First-principles data

R-3c α-Ga2O3 with 1.04% Cl_O (Cl concentration 6.5×10²⁰ cm⁻³), periodic array of neutral dopants, at the undoped r2SCAN lattice, site symmetry 2 by r²SCAN (remark: not checked against measurements) => mean nearest-neighbor distance of Cl 2.291 Å, shortest nearest-neighbor distance of Cl 2.212 Å, longest nearest-neighbor distance of Cl 2.370 Å, displacement of Cl from the lattice site 0.16 Å, mean nearest-neighbor distance of the replaced atom in the undoped host 1.999 Å